At the transition-state theory on HSE06-D3(BJ)//r2SCAN+rVV10 level, the reaction [CHO2]* + HfCl4 → Cl* + [CHO2]HfCl3 at a full inhibitor layer of HCOOH (bound by HCOOH + OH* → CHO2* + H2O; 4.1 per nm²) on amorphous SiO2 with 4.1 OH per nm² (1.45 nm² cell, gas at 10 Pa) (remark: not checked against measurements; from a constrained structure, not a true saddle; one patch of a glass that a learned potential made; the slab has a lower form; with estimated vibrations) shows a log10 of the net rate per site in s⁻¹ at 150 °C, for this reaction in the absence of competing ones of -3.9, a log10 of the net rate per site in s⁻¹ at 250 °C, for this reaction in the absence of competing ones of -2.1 and a log10 of the net rate per site in s⁻¹ at 350 °C, for this reaction in the absence of competing ones of -1.9.
According to transition-state theory on optB88-vdW//r2SCAN+rVV10, the reaction [C2F3O2]* + Mo(CO)6 → [C2F3O2]Mo(CO)5* + CO at a full inhibitor layer of CF3COOH (bound by CF3COOH + OH* → C2O2F3* + H2O; 3.6 per nm²) on amorphous Al₂O₃ film surface with an areal OH density of 7.2/nm² (lateral cell area 1.11 nm², under 10 Pa of gas) (remark: not checked against measurements; an unconfirmed saddle; one patch of a glass that a learned potential made; the separated products may be too high; the slab has a lower form; with estimated vibrations) has a log10 of the net rate per site in s⁻¹ at 150 °C, for this reaction in the absence of competing ones of -9.3, a log10 of the net rate per site in s⁻¹ at 250 °C, for this reaction in the absence of competing ones of -7.5 and a log10 of the net rate per site in s⁻¹ at 350 °C, for this reaction in the absence of competing ones of -6.3.
According to transition-state theory on rev-vdW-DF2//r2SCAN+rVV10, the reaction HfCp(NMe2)3 → C11H22HfN3* + H* (by C-H scission; HfCp(NMe2)3 = (cyclopentadienyl)tris(dimethylamido)hafnium) at a full inhibitor layer of bis(dimethylamino)dimethylsilane (bound by SiMe2(NMe2)2 → SiC4H12N* + C2H6N*; 1.3 per nm²) on W (110), bare (lateral cell area 1.48 nm², under 10 Pa of gas) (remark: not checked against measurements; assumes that the H is carried off; the inhibitors move aside, over an unknown barrier; with estimated vibrations) has a log10 of the net rate per site in s⁻¹ at 150 °C, for this reaction in the absence of competing ones of -16.7, a log10 of the net rate per site in s⁻¹ at 250 °C, for this reaction in the absence of competing ones of -14.9 and a log10 of the net rate per site in s⁻¹ at 350 °C, for this reaction in the absence of competing ones of -13.6.
At the transition-state theory on rev-vdW-DF2//r2SCAN+rVV10 level, the reaction Hf(OiPr)4 → C12H27HfO4* + H* (by C-H scission; Hf(OiPr)4 = tetraisopropoxohafnium) on clean (001) surface of C54-type TiSi₂ (lateral cell area 1.57 nm², under 10 Pa of gas) (remark: this method missed its lab check on sticking probabilities; assumes that the H is carried off; includes a rearrangement of the surface; the slab has a lower form; with estimated vibrations) shows a log10 of the net rate per site in s⁻¹ at 150 °C, for this reaction in the absence of competing ones of 1.3, a log10 of the net rate per site in s⁻¹ at 250 °C, for this reaction in the absence of competing ones of 3.3, a log10 of the net rate per site in s⁻¹ at 350 °C, for this reaction in the absence of competing ones of 3.9 and a log10 of the net rate per site in s⁻¹ at 450 °C, for this reaction in the absence of competing ones of 4.0.
According to transition-state theory on optB88-vdW//r2SCAN+rVV10, the reaction O-H* + Ru(tmm)(CO)3 → O-Ru(CO)3(tmm·H)* (Ru(tmm)(CO)3 = tricarbonyl(trimethylenemethane)ruthenium) at a full inhibitor layer of butanethiol (bound by BuSH + OH* → C4H9S* + H2O; 3.1 per nm²) on amorphous Ta₂O₅ film surface with an areal OH density of 4.7/nm² (lateral cell area 1.27 nm², under 10 Pa of gas) (remark: not checked against measurements; one patch of a glass that a learned potential made; the product can fall back, so it assumes a further step that takes 1 s; the slab has a lower form; with estimated vibrations) has a log10 of the net rate per site in s⁻¹ at 150 °C, for this reaction in the absence of competing ones of -10.4, a log10 of the net rate per site in s⁻¹ at 250 °C, for this reaction in the absence of competing ones of -8.8 and a log10 of the net rate per site in s⁻¹ at 350 °C, for this reaction in the absence of competing ones of -9.3.
According to transition-state theory on r2SCAN+rVV10, the reaction Ru(EtCp)2 → C14H17Ru* + H* (by C-H scission; Ru(EtCp)2 = bis(ethylcyclopentadienyl)ruthenium) at a full inhibitor layer of ethanethiol (bound by EtSH → C2H5S* + ½ H2; 6.1 per nm²), less one molecule per cell, on Cu (111), bare (lateral cell area 1.48 nm², under 10 Pa of gas) (remark: not checked against measurements; assumes that the H is carried off; with estimated vibrations) has a log10 of the net rate per site in s⁻¹ at 150 °C, for this reaction in the absence of competing ones of -8.2, a log10 of the net rate per site in s⁻¹ at 250 °C, for this reaction in the absence of competing ones of -6.8 and a log10 of the net rate per site in s⁻¹ at 350 °C, for this reaction in the absence of competing ones of -5.7.
According to transition-state theory on rev-vdW-DF2//r2SCAN+rVV10, the reaction HfCl4 → HfCl3* + Cl* at a full inhibitor layer of benzotriazole (bound by benzotriazole → C6H5N3*; 1.9 per nm²), less one molecule per cell, on Ru (0001), bare (lateral cell area 1.57 nm², under 10 Pa of gas) (remark: not checked against measurements; the product can fall back, so it assumes a further step that takes 1 s; with estimated vibrations) has a log10 of the net rate per site in s⁻¹ at 150 °C, for this reaction in the absence of competing ones of -0.2, a log10 of the net rate per site in s⁻¹ at 250 °C, for this reaction in the absence of competing ones of 0.0 and a log10 of the net rate per site in s⁻¹ at 350 °C, for this reaction in the absence of competing ones of 0.1.
At the transition-state theory on r2SCAN+rVV10 level, the reaction Mo(CO)5* + H2 → Mo(CO)4(H2)* + CO on TiN(111), with a full layer of O in the places of the next N, and H on one O in three, carrying the product of Mo(CO)6 → Mo(CO)5* + CO (lateral cell area 0.93 nm², under 10 Pa of gas) (remark: not checked against measurements; the ligand could probably leave far faster unaided; the precursor's own reaction is doubtful; the saddle may be that of another motion) shows a log10 of the net rate per site in s⁻¹ at 150 °C, for this reaction in the absence of competing ones of -7.6, a log10 of the net rate per site in s⁻¹ at 250 °C, for this reaction in the absence of competing ones of -5.1, a log10 of the net rate per site in s⁻¹ at 350 °C, for this reaction in the absence of competing ones of -3.3 and a log10 of the net rate per site in s⁻¹ at 450 °C, for this reaction in the absence of competing ones of -2.0.
At the transition-state theory on rev-vdW-DF2//r2SCAN+rVV10 level, the reaction [C4H10O3P]* + Ru(tmm)(CO)3 → [C4H10O3P]Ru(tmm)(CO)2* + CO (Ru(tmm)(CO)3 = tricarbonyl(trimethylenemethane)ruthenium) at a full inhibitor layer of butylphosphonic acid (bound by BuPO3H2 + OH* → PC4H10O3* + H2O; 3.3 per nm²), less one molecule per cell, on amorphous HfO₂ film surface with an areal OH density of 6.7/nm² (lateral cell area 1.19 nm², under 10 Pa of gas) (remark: not checked against measurements; an unconfirmed saddle; one patch of a glass that a learned potential made; the separated products may be too high; with estimated vibrations) shows a log10 of the net rate per site in s⁻¹ at 150 °C, for this reaction in the absence of competing ones of -14.1, a log10 of the net rate per site in s⁻¹ at 250 °C, for this reaction in the absence of competing ones of -11.5 and a log10 of the net rate per site in s⁻¹ at 350 °C, for this reaction in the absence of competing ones of -9.7.
At the transition-state theory on r2SCAN+rVV10 level, the reaction MoOF3* + H2 → MoHF3(OH)* on β-Si3N4(0001) with 6.0 OH and 6.0 NH per nm², carrying the product of O-H* + MoOF4 → O-MoOF3* + HF (1.50 nm² cell, gas at 10 Pa) (remark: not checked against measurements; the precursor's own reaction is doubtful; the product can fall back, so it assumes a further step that takes 1 s; the slab has a lower form; with estimated vibrations) shows a log10 of the net rate per site in s⁻¹ at 150 °C, for this reaction in the absence of competing ones of -26.9, a log10 of the net rate per site in s⁻¹ at 250 °C, for this reaction in the absence of competing ones of -24.0, a log10 of the net rate per site in s⁻¹ at 350 °C, for this reaction in the absence of competing ones of -22.1 and a log10 of the net rate per site in s⁻¹ at 450 °C, for this reaction in the absence of competing ones of -20.6.
At the transition-state theory on rev-vdW-DF2//r2SCAN+rVV10 level, the reaction Mo(cht)(CO)3 → Mo(cht)(CO)2* + CO* (Mo(cht)(CO)3 = tricarbonyl(cycloheptatriene)molybdenum) at a full inhibitor layer of trimethoxy(propyl)silane (bound by Si(nPr)(OMe)3 → SiC5H13O2* + CH2O* + ½ H2; 2.0 per nm²), less one molecule per cell, on bare Mo(110) (1.54 nm² cell, gas at 10 Pa) (remark: not checked against measurements; a spectator ligand has slipped on or left its metal; a structure isn't fully relaxed; an unconfirmed saddle; the inhibitors move aside, over an unknown barrier; with estimated vibrations) shows a log10 of the net rate per site in s⁻¹ at 150 °C, for this reaction in the absence of competing ones of 4.2, a log10 of the net rate per site in s⁻¹ at 250 °C, for this reaction in the absence of competing ones of 4.1 and a log10 of the net rate per site in s⁻¹ at 350 °C, for this reaction in the absence of competing ones of 4.1.